DFT results

crystal	case	functional	substitution energy [eV]
hawleyite (CdS)	S-site C, 1 out of 16	DFT (PBEsol)	6.45